Calculated properties

PBEsol on HSE06 geometries predicts that the Sr-Si pair (SrHf–SiHf) in hafnium zirconium oxide HfZrO₄ (Pc) (ferroelectric orthorhombic phase with alternating (001) planes of Hf and Zr, q = -1, S = 1/2, near-C1 symmetry) (remark: this charge is never the stable one) has a N↑ − N↓ summed over all Hf atoms of -0.01 electrons, a N↑ − N↓ summed over all O atoms of 1.00 electrons, a N↑ − N↓ summed over all Si atoms of 0.00 electrons, a N↑ − N↓ summed over all Sr atoms of 0.01 electrons and a N↑ − N↓ summed over all Zr atoms of 0.00 electrons.
r2SCAN meta-GGA predicts that an O atom (neighbours Ga at 1.93 Å (which has 4 O), Ga at 1.93 Å (4 O), Zn at 2.08 Å (3 O), Zn at 2.23 Å (4 O); 4.88 Å from the defect) at an O vacancy holding one H (charge 0; as H on metal; the missing O was bonded to 1 Ga and 3 Zn; nearest metals Ga at 1.7 Å, Zn at 2.0 Å, Zn at 2.8 Å, Zn at 3.1 Å and Ga at 3.5 Å) in amorphous gallium-zinc oxide (1:2 Ga:Zn) (remark: not checked against measurements; a learned potential made the glass; the structure isn't a minimum in HSE06; it may ionize in a larger cell; this form is never the stable one in HSE06) has a ¹⁷O a_iso of -101 MHz, a smallest-magnitude principal value of the ¹⁷O hyperfine tensor of -94.0 MHz, a ¹⁷O HFC tensor principal value of intermediate magnitude of -94.0 MHz and a largest-magnitude ¹⁷O A-tensor principal component of -114 MHz.
PBEsol on HSE06 geometries gives the Sc-B pair (ScAl–BAl) in wurtzite AlN (P6₃mc) (charge +1, spin 1/2, about Cs symmetry, nucleus: Sc with 4 N at 2.03 to 2.12 Å, part of the defect, 3.01 Å from the atom with the most spin) a spin density integrated over the atom's Voronoi cell of -0.001 electrons.
rev-vdW-DF2 gives B absorbed interstitially beneath the Si-terminated (10-11) surface of hexagonal MoSi₂ (B: 1.4 at./nm², strongest-binding site ≤ 2.15 Å deep) a maximum host-atom displacement Δr_max of 0.48 Å and an E_strain(host) of 1.21 eV.
r2SCAN meta-GGA gives N on Ge's site next to Sn on Ge's site in diamond-cubic Ge (Fd-3m) (at the measured lattice, charge +1, C3v symmetry) a ⟨d(N–Ge)⟩ (defect N, 3 neighbors, 64-site cell, 1 k-point) of 2.109 Å and a net spin magnetic moment of 0 Bohr magnetons.
HSE06 hybrid DFT gives vanadium at the La position in hexagonal La₂O₃ (spin state with total moment 0 μB for defect charge +2 and 1 μB for defect charge +1) (remark: from an extrapolated curve; such barriers missed their lab check, and real ones can be far lower) a classical barrier to electron trapping by the defect in charge state +2, from configuration-coordinate curves of 0.33 eV.
HSE06 on r2SCAN geometries predicts that an O atom (bonded to 4 Zn; 2.73 Å from the defect) at an O vacancy (charge +2; the missing O was bonded to 1 Ga and 3 Zn; nearest metals Zn at 1.7 Å, Ga at 2.3 Å, Ga at 2.6 Å, Zn at 2.8 Å and Zn at 2.8 Å) in amorphous mixed oxide of indium, gallium and zinc in the atomic proportions 1:3:6 (remark: such values missed their lab check; a learned potential made the glass; includes a lasting rearrangement of the glass) has a C_Q(¹⁷O) of -1.52 MHz.
TASK on r2SCAN+rVV10 geometries predicts that a shorted capacitor of polar (Pca21) ZrO2 (001) between Mo(110) electrodes (8 cation planes thick, bcc Mo strained to fit the film, abrupt single-domain model, polarization counted from cubic fluorite, with 1/2 H added for each outermost cation at its top interface, polarized toward the top interface) (remark: not checked against measurements) has a top-contact Schottky barrier for electrons minus that of the stoichiometric contact of -0.08 eV.
r2SCAN meta-GGA predicts that t-phase Hf₀.₇₅Zr₀.₂₅O₂ (space group P42/nmc) with 3.12 cation% Si (stress-free, Hf₂₃Zr₈SiO₆₄ SQS supercell, one configuration) (remark: not checked against measurements; the tetragonal cell is distorted, and is tetragonal only on average) has a mean high-frequency relative permittivity of 4.73.
rev-vdW-DF2 predicts that Ni(PF₃) on PF₃-precovered (1.9 nm⁻²) Ni-terminated δ-Ni₂Si(100), b<a<c (slab area 1.05 × 10⁻¹⁴ cm² per cell) has a net adsorbate charge (Bader partitioning of the electron density) of -0.13 e, a Δφ on adsorption of 0.12 eV and a highest harmonic vibrational frequency of the adsorbate of 828 cm⁻¹.
r2SCAN+rVV10 gives wurtzite AlN with 25% Ca and 25% Ge on the cation sublattice (stress-free, single Al₂₄Ca₁₂Ge₁₂N₄₈ special quasirandom structure, lowest-barrier path found without constraints for polarization reversal in 48 formula units) a transition-state cell volume normalised by the number of cation sites of 24.25 Å3, a transition-state c/a ratio of 1.579 and a theoretical electronic band gap (at the transition state) of 1.46 eV.
r2SCAN+rVV10 predicts that ferroelectric orthorhombic HfO₂ (space group Pca21) with 1.56% of the anion sites occupied by S (mechanically free Hf₃₂O₆₃S cell, single-domain switching by way of Pbcm, oxygen traversing the cation layers) (remark: not checked against measurements) has a ferroelectric switching energy barrier of 147.7 meV per formula unit, a relative energy of the reversed state (initial state = 0, dopants not redistributed) of 0.1 meV per formula unit and a c-axis spontaneous polarization, half the polarization change on switching of 65.3 μC cm⁻².
r2SCAN meta-GGA predicts that Cu₆Sn₅ intermetallic (C2/c) (η′-phase structure, axes b < c < a, β = 98°, in shear on (110) along [1-10], other stresses relaxed) has a true shear stress τ at γ = 19.2% of 5.46 GPa and a true shear stress τ at γ = 21% of 5.16 GPa.
r2SCAN meta-GGA predicts that a Ga atom (bonded to 4 O at 1.81 to 1.88 Å) in amorphous mixed oxide of indium, gallium and zinc in the atomic proportions 1:4:1 (defect-free quenched configuration #8) (remark: such values missed their lab check; a learned potential made the glass) has a ⁷¹Ga NMR quadrupolar coupling parameter C_Q of 16.5 MHz and an electric field gradient asymmetry parameter of 0.41.
r2SCAN+rVV10 predicts that a zero-bias junction of w-Zn₀.₆₇Mg₀.₃₃O(0001) with C-terminated TiC(111) on both sides (t = 8 cation planes, chain-ordered alloy with zigzag chains of the less abundant cation, B1 TiC lattice-matched to the film by strain, single domain, numbering starting at the interface P points away from) (remark: not checked against measurements; the electrode is strained by up to 6.1%; an electrode reconstructed; an interface reacted) has an average Bader charge of the cations in cation plane 1 of 1.35 e, an average Bader charge of the cations in cation plane 2 of 1.39 e, an average Bader charge of the cations in cation plane 3 of 1.41 e, an average Bader charge of the cations in cation plane 4 of 1.41 e, an average Bader charge of the cations in cation plane 5 of 1.41 e and an average Bader charge of the cations in cation plane 6 of 1.41 e.
RPBE on r2SCAN geometries gives a primary Te recoil in Sb₂Te₃ (tetradymite structure, recoiling atom with 3 Sb bonds, 140-atom supercell, 0 K, at the r2SCAN+rVV10 lattice, about 3° off the direction of one bond, heading into that neighbour, 3° from the nearest bond, 53° from the c axis, trajectory line 0.2 Å from the Sb atom 3.0 Å ahead, single trajectory, PKA energy 35.7 eV) (remark: not checked against measurements) a trajectory maximum of E_pot − E_pot(perfect crystal) of 18.86 eV.